Computed values

DFT (r2SCAN) predicts that Ag2CaS4Ti [I-42m] has an electron DOS mass m_de of 1.1 m_e, a N_C (300 K) of 2.7e+19 cm^-3, an energy of the next conduction band above the lowest one of 0.47 eV, a m_h of 1.2 m_e, a hole density-of-states effective mass of 1.8 m_e and an effective density of states in the valence band at room temperature of 6.2e+19 cm^-3.
DFT (r2SCAN) gives LaPd2Sc [R-3m] a real relative permittivity (n² − k²) at 633 nm of -6.0 and an optical dielectric constant (imaginary part, 633 nm) of 16.
DFT (r2SCAN) predicts that Au2CaZn6 [P4/mmm] has an elastic stiffness constant C11 of 119 GPa, an elastic stiffness constant C12 of 47.3 GPa, an elastic stiffness constant C13 of 81.4 GPa, an elastic stiffness constant C33 of 114 GPa, an elastic stiffness constant C44 of 40.3 GPa and an elastic stiffness constant C66 of 21.6 GPa.
DFT (r2SCAN) predicts that F6Fr2TlY [Fm-3m] has a Fr-site V_zz of 0.00 ×10²¹ V/m², a Tl-site V_zz of 0.00 ×10²¹ V/m², an Y-site V_zz of 0.00 ×10²¹ V/m², a F-site V_zz of 0.83 ×10²¹ V/m² and a η of the EFG at F of 0.00.
DFT (r2SCAN) gives TiV4Ru5 [P4/mmm] a log-log slope of magnetic moment versus volume of 3.89 and a hydrostatic bulk modulus of 243 GPa.
DFT (r2SCAN) gives TiNb2Ge6 [C222] an ε_2 at 3 eV excluding the intraband (Drude) term of 22 and an ε_2 at 5 eV excluding the intraband (Drude) term of 17.
DFT (r2SCAN) predicts that AcN3NaNb [C2/c] has an energy above the hull (EAH) of 7 meV/atom, an energy of cohesion of 5.38 eV/atom, a crystallographic density D_x of 7.06 g/cc and an energy of formation including the spin-orbit interaction of -1.142 eV/atom.
DFT (r2SCAN) predicts that BaCCl2N2Yb [Cm] has an average electron effective mass of 0.75 m_e.
r²SCAN+rVV10 gives Br8CdK3Na3 [R-3m] an absolute value of the nuclear quadrupole coupling constant of sodium of 0.531 MHz, a highest-frequency Na NQR line of 0.271 MHz, a Cd-site V_zz of 0.93 ×10²¹ V/m² and a η of the EFG at Cd of 0.00.
r²SCAN+rVV10 gives La4P2STe [P2/m] a worst-axis ρ_0λ of 27.6 ×10⁻¹⁶ Ω m².
DFT (r2SCAN) gives Pd2PtAu9 [P4/mmm] a λ_dip (reflectance) of 520 nm and a reflectivity at the dip wavelength of 49 %.
DFT (r2SCAN) predicts that Ca2Pt2In3Ga [Cm] has a bandwidth of hyperbolic dispersion of 0.00 eV and an absorptive part ε_2 of the interband dielectric function averaged from 800 to 2500 nm of 25.
DFT (r2SCAN) gives CuGeRh2 [P4/mmm] an absorptive part ε_2 of the interband dielectric function averaged from 800 to 2500 nm of 29.
r²SCAN+U gives Na2Ni(PO4)F [P21/c] a Curie-Weiss temperature θ_CW of 12 K.
DFT (r2SCAN) predicts that ZrTi5N6 [C2/m] has a real relative permittivity (n² − k²) at 633 nm of -9.2 and an optical dielectric constant (imaginary part, 633 nm) of 2.5.
DFT (r2SCAN) gives Na3LiPa2S6 [C2/m] a m_e* at 2° from [101] of 4.7 m_e, a m_e* at 3° from [10−1] of 11 m_e and an electron effective mass along b of 13 m_e.